First-principles data

Task: estimate the PBEsol with a finer k-mesh on r²SCAN+rVV10 geometries result for a ferroelectric o-phase (Pca21) Hf0.5Zr0.5O2 (001) layer between two grounded Mo (110) contacts (8 cation planes thick, ordered alloy, bcc Mo strained to fit the film, abrupt single-domain model, polarization counted from cubic fluorite, with Hf in place of all the outermost cations at its top interface, polarized away from the top interface) (remark: the same calculation in HSE06 missed its lab check).
Answer: electron barrier height for polarization directed away from the interface 1.31 eV, E_C − E_F at the interface that the polarisation points towards 1.40 eV, E_F − E_V at the interface that the polarisation points away from 2.73 eV and Φ_p (P pointing toward the interface) 2.64 eV